Computed values

LiAlC (space group #186), (10$\bar{1}$0) surface by r2SCAN -> ionization energy 2.51 eV
Ta<sub>3</sub>CsO<sub>6</sub>(0001) surface (space group P6<sub>3</sub>/mcm, no. 193) by r2SCAN -> ionization energy 1.66 eV
Mg$_2$In$_2$O$_5$ (space group #55), (010) surface by r2SCAN -> ionization energy 6.39 eV
NaMgSF (space group #62), (001) surface by r2SCAN -> ionization energy 6.03 eV
Ag2MgSnO4 (space group C2/c), (001) surface by r²SCAN+rVV10 -> ionization energy 5.46 eV
Cs$_2$PbTe$_2$ (space group #72), (010) surface by r2SCAN -> ionization energy 3.35 eV
BaMg2Bi2 (space group I4/mmm), (103) surface by r²SCAN+rVV10 -> ionization energy 3.83 eV
manganese silicon nitride (MnSiN$_2$) (space group #33), (100) surface by r2SCAN -> ionization energy 4.25 eV
VO(AsO4) (space group P-1), (001) surface by r²SCAN+rVV10 -> ionization energy 8.61 eV
bixbyite aluminium oxide, (111) surface by r2SCAN -> ionization energy 7.12 eV
NaAlSnP$_2$ (space group #62), (001) surface by r²SCAN+rVV10 -> ionization energy 2.43 eV
MgBe4Se5 (space group I-4), (210) surface by r²SCAN+rVV10 -> ionization energy 6.26 eV
double perovskite strontium magnesium molybdenum oxide (space group #87), (100) surface by r2SCAN -> ionization energy 5.83 eV
alpha-strontium metasilicate, (10$\bar{1}$) surface by r2SCAN -> ionization energy 6.49 eV
Sr$_2$PtO$_4$ (space group #189), (10$\bar{1}$0) surface by r2SCAN -> ionization energy 3.22 eV
Si5C5H2 (space group Cmc21), (010) surface by r²SCAN+rVV10 -> ionization energy 5.28 eV
ScAlO3 perovskite (space group Pnma), (112) surface by r2SCAN -> ionization energy 6.84 eV
Sb4TeSe5 (space group Pmn21), (010) surface by r²SCAN+rVV10 -> ionization energy 5.30 eV
LiSrBiMoO$_6$ (space group #11), (20$\bar{1}$) surface by r2SCAN -> ionization energy 5.43 eV
BeGa2O4 (space group R-3), (0001) surface by r2SCAN -> ionization energy 6.82 eV
BiIn$_2$O$_3$ClF$_2$ (space group #57), (100) surface by r²SCAN+rVV10 -> ionization energy 7.75 eV
CaMgSnS$_4$ (space group #26), (010) surface by r²SCAN+rVV10 -> ionization energy 6.39 eV
ZnPt$_3$O$_7$ (space group #148), (0001) surface by r2SCAN -> ionization energy 6.72 eV
potassium tantalum oxide (KTaO$_3$) (space group #221), (100) surface by r2SCAN -> ionization energy 4.65 eV
Ag$_2$Zn$_3$SiO$_6$ (space group #157), (10$\bar{1}$0) surface by r2SCAN -> ionization energy 5.38 eV
LaAlBr$_6$ (space group #2), (010) surface by r2SCAN -> ionization energy 7.77 eV
FeSiAsP (space group #62), (100) surface, ISPIN = 1 by r2SCAN -> ionization energy 5.33 eV
Mg3Nb4O12F2 (space group C2/c), (010) surface by r2SCAN -> ionization energy 8.28 eV
Zn$_3$MoN$_4$ (space group #31), (010) surface by r2SCAN -> ionization energy 5.54 eV
Ba2SnS4 (space group P21/c), (110) surface by r²SCAN+rVV10 -> ionization energy 4.68 eV
Ti3GeO8 (space group C222), (101) surface by r2SCAN -> ionization energy 7.43 eV
Ni(BF$_4$)F (space group #85), (100) surface by r²SCAN+U+rVV10 -> ionization energy 8.47 eV